Computed values

| Crystal | System | Functional | Remark | Result |
|---|---|---|---|---|
| F-terminated α-quartz SiO$_{2}$(0001) (9.7 F/nm²) | etch step (*O)2SiF2 + CF2(g) → (*O)SiF2-CF2-*O (CF2 inserting into the Si-O back bond), supercell cross-section 1.44 nm² | rev-vdW-DF2//r2SCAN+rVV10 | r2SCAN+rVV10 missed its lab check on barriers | activation barrier (from the adsorbed state) 0.71 eV; transition-state energy (relative to the separated reactants) 0.53 eV; reverse barrier 1.13 eV; overall barrier (largest rise from any state to a later one) 0.71 eV |
| the reaction CHNH* → CNH* + H* on Si-terminated NiSi2(111) | - | RPBE//rev-vdW-DF2 | - | activation barrier from the adsorbed reactant 1.10 eV |